{"compound": "tungsten gallium carbide (W₃GaC)", "space_group": "#221", "method": "PBEsol", "remark": "without LO-TO splitting", "ω_max(Γ) [1/cm]": 763}
{"compound": "Li2TiWF12", "space_group": "R-3m", "system": "-3% biaxial strain in the (0001) plane", "method": "PBE+D3(BJ)", "remark": "doubtful", "hole effective mass (harmonic mean over directions) [m_e]": 5.234}
{"compound": "BaPbTi2O6", "space_group": "Pm", "method": "PBEsol", "average electron effective mass [m_e]": 0.81}
{"compound": "HfSeTe", "system": "ultrathin sheet", "method": "rVV10", "IP [eV]": 4.80}
{"compound": "Pb2GeSi5", "space_group": "Cm", "method": "WC", "remark": "doubtful", "D(E) averaged from about 0.2 eV below to about 0.2 eV above E_F [states/eV per atom]": 0.090}
{"compound": "gallium scandium nitride (GaSc₃N₄)", "space_group": "#187", "method": "PBEsol", "volume [Å^3/atom]": 12.7}
{"compound": "nickel silver silicide (NiAgSi₄)", "space_group": "#123", "system": "under biaxial strain of -3% in the (001) plane, other dimensions fixed", "method": "PBEsol", "remark": "doubtful", "elastic strain energy [meV/atom]": 23.64}
{"compound": "yttrium scandium aluminum nitride (Y₆ScAlN₈)", "space_group": "#166", "method": "PBEsol", "formation energy from the elements [eV/atom]": -1.75}